First-principles data

Task: estimate the r²SCAN+rVV10 result for amorphous Si46Te31S23 (remark: a learned potential made the glass).
Answer: density 3.40 g/cc

Q: What does r²SCAN with HSE06's shift give for non-crystalline Si22.7Al10B4.5O54N8.8 (remark: a learned potential made the glass)?
A: The calculated E_Tauc is 6.165 eV and the RI at 633 nm is 1.572.

Q: What does r²SCAN+rVV10 give for amorphous Ti53Ga30Si17 oxide (remark: a learned potential made the glass)?
A: The average Z*(Ga) is 3.27 e, the average Z*(O) is -2.21 e, the average Z*(Si) is 3.79 e and the average Z*(Ti) is 4.69 e.

Task: estimate the HSE06 result for the point defect Zn_{Zr} in non-crystalline ZrO2 (remark: this method missed its lab check; a learned potential made the glass).
Answer: SD of vertical charge transition level from E_VBM across defect sites (q: -1 → -2) 0.33 eV and SD of vertical charge transition level from E_VBM across defect sites (q: -2 → -1) 0.19 eV